r2SCAN on r2SCAN+rVV10 geometries predicts that a C atom (bonded to 3 H and N; one of 6 alike) of intact adsorbed HfCp(NMe2)3 on bare NiAl(110) (coverage 1.08 per nm²) (remark: the hole is probably overscreened in this small cell) has a Bader charge on core-ionised C, counting the hole's positive charge of -0.83 e and an increase in the adsorbate's Bader electron population with the core hole (an overestimate of the charge transfer) of 0.40.
r2SCAN+rVV10 predicts that a shorted capacitor of tetragonal (P4mm) PbTiO3 (001) between IrO2-ended SrIrO3(001) electrodes (17 cation planes thick, ending in PbO, cubic perovskite SrIrO3 strained to fit the film, abrupt single-domain model, at the interface that the polarization points toward) (remark: not checked against measurements) has an areal density of O(film)–Ir(electrode) contacts of 6.6 per nm², a d_min(O_film–Ir_electrode) of 2.14 Å, a ⟨d⟩ of O(film)–Ir(electrode) contacts of 2.14 Å, an areal density of Pb(film)–O(electrode) contacts of 26.6 per nm², a d_min(Pb_film–O_electrode) of 2.49 Å and a ⟨d⟩ of Pb(film)–O(electrode) contacts of 2.49 Å.
r2SCAN-D4//ωB97X-D3(BJ) gives the gas-phase dissociative electron attachment e⁻ + ZnMe(nPr) → ZnMe⁻ + nPr (remark: not checked against measurements) a thermochemical threshold at 0 K of 1.96 eV.
r2SCAN+rVV10 predicts that tetrakis(dimethylamido)hafnium adsorbed on (110) face of tungsten with a half monolayer of atomic oxygen adsorbed in threefold hollow positions (2×1 periodicity) (1.13 nm² surface unit cell) (remark: the adsorbed molecule has a nearly broken bond) has a shortest hafnium–oxygen distance, from the molecule to the surface of 2.20 Å, a shortest nitrogen–tungsten distance, from the molecule to the surface of 2.30 Å, a percentage elongation of the most stretched Hf-N bond of the adsorbate of 21 % and a Q_Bader(adsorbate) of 0.28 e.
r2SCAN gives an O atom (bonded to 2 Ga and 1 Zn; 3.34 Å from the defect) at an O vacancy (charge 0; the missing O was bonded to 2 Ga and 1 Zn; nearest metals Ga at 1.4 Å, Ga at 1.6 Å, Zn at 2.2 Å, Ga at 3.3 Å and In at 3.3 Å) in amorphous InGaZnO4 of low density (5.24 g/cm³) (remark: such values missed their lab check; a learned potential made the glass) an oxygen-17 quadrupolar coupling C_Q of 3.88 MHz and a η_Q of 0.84.
HSE06 on r2SCAN+rVV10 geometries predicts that ML SnSe (structure type: SnS) (ε_zigzag = -2%, armchair axis fixed, relaxed from a polar configuration) (remark: not checked against measurements) has a valence band maximum relative to the vacuum above (at 0.78 of the way from Γ to X) of -4.621 eV and a CBM energy at 0.80 of the distance from Γ to Y, referenced to the top-surface vacuum level of -3.191 eV.
r2SCAN predicts that a Zn atom (bonded to 5 O; 3.52 Å from the defect) at interstitial H (charge -1; as H on metal; nearest metals Ga at 1.6 Å, Zn at 2.1 Å, In at 3.1 Å, Zn at 3.2 Å and In at 3.3 Å) in In-Ga-Zn oxide (amorphous, 3:1:2 metal atomic ratio) (remark: not checked against measurements; a learned potential made the glass; usually not the lowest form at this charge; includes a lasting rearrangement of the glass; without the cell's charged background, about 0.2 eV higher per unit of positive charge; with the core hole its sign may differ) has an initial-state zinc 1s core-electron binding energy minus its mean value in the film without defects of -0.21 eV and a Zn 1s BE shift (initial state only, same atom, defective minus pristine) of -0.23 eV.
transition-state theory on HSE06-D3(BJ)//r2SCAN+rVV10 with a CCSD(T) cluster correction gives the etch step (*Si)(*SiH)2SiH + MeOH(g) → (*Si)(*SiH)2Si(OCH3) + H2(g) (MeOH replacing H) on Si(110), with one H on each top Si atom (1.25 nm² cell) (remark: r2SCAN+rVV10 missed its lab check on barriers) a log10 of the elementary-step rate per free surface site in s⁻¹ from the gas at p = 1 Torr and T = 25 °C of -23.4, a log10 of the elementary-step rate per free surface site in s⁻¹ from the gas at p = 1 Torr and T = 250 °C of -12.6, a log10 of the elementary-step rate per free surface site in s⁻¹ from the gas at p = 1 Torr and T = 600 °C of -6.6, a base-10 logarithm of the first-order rate constant in s⁻¹ for reaction of the adsorbed reactant at 25 °C of -16.3 and a base-10 logarithm of the first-order rate constant in s⁻¹ for reaction of the adsorbed reactant at 250 °C of -4.4.
HSE06 ΔSCF on r2SCAN+rVV10 geometries predicts that a C atom (in C6H18HfN3; bonded to 3 H and N; one of 6 alike) of the adsorbed product of the step O-H* + Hf(NMe2)4 → O-Hf(NMe2)3* + HNMe2 on Si0.5Ge0.5(100) passivated with OH on the Si end and H on the Ge end of every dimer, switching sides from one dimer to the next in the row (adsorption density 0.82 nm⁻²) (remark: not checked against measurements; one random arrangement of the alloy; the product may have lower forms) has a C 1s core-level shift with respect to C bound to 3 H and N in gas-phase Hf(NMe2)4 of -0.65 eV.
HSE06 gives interstitial bromine (Br_i) diffusion in baddeleyite-type HfO2 (path: the lowest for long-range travel within one plane, charge +1) (remark: a rival form or path lies close; not checked against measurements) a pressure derivative of the migration barrier, dE_m/dP of 5.4 Å^3, a ∂E_m/∂ε_biax in the (001) plane, tensile strain positive of -211 meV/% and a change in migration barrier per unit tensile strain, uniaxial stress along [100] of -11 meV/%.
r2SCAN gives rhombohedral InGaZnO4 (R3m) with F substituting for 6.25% of the O (3.1×10²¹ dopants per cm³) (crystal with Ga and Zn in separate layers, periodic array of neutral dopants, site beside 1 Ga and 3 Zn, at the undoped r2SCAN lattice, site symmetry 3m, no spin-orbit coupling) (remark: the same calculation in HSE06 missed its lab check; another form is close in energy, and other methods may prefer it) a computed energy gap change of the dopant-free host with an equal number of excess electrons in a homogeneous neutralizing background of -0.003 eV, an optical bandgap increase of the undoped host with as many excess electrons in a homogeneous neutralizing background of 1.999 eV, an optical mass of the pristine host at the same free-electron density with compensating jellium of 0.656 m_e and an intraband plasma frequency of the pure host at equal electron doping with a homogeneous neutralizing background of 2.54 eV.
ωB97M-V/SMD//B3LYP-D4 predicts that the fifth intermediate in the aqueous cleavage of the Si-N bond of Si(NH2)F2-NH2 (a cluster model of silicon nitride) by acid hydrolysis with H3O⁺ (3 further explicit waters, etchant at 1 mol/L, associative path; at this point: adduct) has a Si–N(leaving group) Wiberg bond index of 0.47, an IAO-derived charge of the silicon center of 1.91 e and a leaving N atom charge (IAO) of -0.76 e.
transition-state theory on r2SCAN+rVV10 gives MoCl5 adsorbed on a full inhibitor layer of aniline (bound by aniline → aniline*; 1.8 per nm²) on clean (111) surface of platinum (1.67 nm² supercell, gas pressure 10 Pa) (remark: not checked against measurements; with estimated vibrations) a common logarithm of the fraction of sites occupied by the intact molecule at equilibrium at 400 °C, disregarding reactions of 0.0.
r2SCAN+rVV10 gives the reaction H2S(g) → S(surface) + H2(g) on S adsorbed on clean Mo(110), coverage 1.2 nm⁻² (surface unit cell of 0.84 nm²) (remark: this method missed its lab check) an integral reaction energy at this coverage, averaged from zero coverage of -3.16 eV.
r2SCAN + a Boltzmann size-effect model gives L10 InMg ((110)-oriented single crystal, current direction [001], completely diffuse boundary scattering at the surfaces) (remark: not checked against measurements; its bulk resistivity comes from a calculation that missed its lab check) a line resistivity at 295 K (5 nm CD, aspect ratio 1) of 24.7 μΩ-cm, a line resistivity at 295 K (10 nm CD, aspect ratio 1) of 15.0 μΩ-cm and a line resistivity at 295 K (20 nm CD, aspect ratio 1) of 10.2 μΩ-cm.
r2SCAN-D4//ωB97X-D3(BJ) gives the gas-phase dissociative ionization e⁻ + RhH(chd) → RhH⁺ + chd + 2 e⁻ (chd: 1,3-cyclohexadiene) (remark: not checked against measurements) a thermochemical threshold at 0 K of 11.04 eV.
B2GP-PLYP-D3(BJ)//ωB97X-D3(BJ) gives the gas-phase dissociative electron attachment e⁻ + ZnHCl → ZnCl⁻ + H (remark: not checked against measurements) a thermochemical threshold at 0 K of 1.18 eV.
r2SCAN ΔSCF on r2SCAN+rVV10 geometries predicts that a surface Al atom (bonded to 3 F and 3 O; 0.8 Å below the surface's top heavy atom; one of 14 alike) of α-Al2O3(0001) after fluorination, with 15.3 F atoms/nm² in bridge sites (remark: its lab check passed, but had no case like this) has a XPS chemical shift of Al 2p3/2 from the substrate component of 0.40 eV, an Al 2p3/2 CLS in the initial-state approximation, relative to the substrate peak of -0.04 eV and a final-state term of ΔE_B(Al 2p3/2) relative to the substrate peak of 0.44 eV.
TASK on r2SCAN geometries gives 4H-SiC (P63mc) with In on 2.08% of the C sites (1.0×10²¹ cm⁻³) (periodic array of neutral dopants, site beside 4 Si (hexagonal), at the undoped r2SCAN lattice, site symmetry 3m, no spin-orbit coupling) (remark: not checked against measurements; another form is close in energy, and other methods may prefer it) an In character at the bottom of the conduction band of 3.7 % and a CBM exchange splitting ΔE_ex (minority − majority) of 0.019 eV.
ωB97X-D3(BJ) predicts that the gas-phase ligand exchange Ru(dmpd)2 + AlH3 → RuH(dmpd) + AlH2(dmpd) (dmpd: 2,4-dimethylpentadienyl) has a singlet TS entropy with respect to the isolated reactants (step 1 of 2, 298 K, 1 bar) of -152.9 J/(mol K) and a ΔE_ZPE (separated reactants → transition state of singlet step 1 of 2) of 6.8 kJ/mol.
rev-vdW-DF2 gives EtOH adsorbed on θ-TaN(0001), with a full layer of NH in the places of the next N (coverage 1.12 per nm², intact) (remark: not checked against measurements; an idealized termination) an E_slab+ads − E_slab − E_ads,free of -0.39 eV.
rev-vdW-DF2 predicts that the Ru(0001) surface with a layer of adsorbed MeCp ligands (1.59 nm² surface supercell) has a work function at a coverage of 0.6 per nm² of 4.66 eV, a Bader net charge per adsorbed species (mean) at 0.6/nm² of -0.32 e, a work function at a coverage of 1.3 per nm² of 4.18 eV, a Bader net charge per adsorbed species (mean) at 1.3/nm² of -0.38 e, a work function at a coverage of 1.9 per nm² of 3.84 eV and a Bader net charge per adsorbed species (mean) at 1.9/nm² of -0.44 e.
ωB97M-V/C-PCM//B3LYP-D4 gives Si–F bond cleavage in SiF3-F by NH3 in aqueous solution (extra explicit waters: 3, etchant: 1 M, mechanism: associative) (remark: this method missed its lab check; no saddle was found, so a constrained structure stands in for it; in ωB97M-V/SMD it lies below a neighboring minimum, so is no barrier from that side) a ΔG‡(TS1) relative to separated reactants (Si–O formation + 2 H transfers, 25 °C) of 34.1 kJ/mol.
r2SCAN predicts that GaN:Zn (P6₃mc) with [Zn] = 9.2×10²⁰ cm⁻³ (2.08% of Ga sites) (non-SOC calculation, ordered array of neutral impurities, host at its undoped r2SCAN lattice constants) (remark: the same calculation in HSE06 missed its lab check) has a computed Δ(E_C − E_V) on doping for the host-like band edges of -0.055 eV.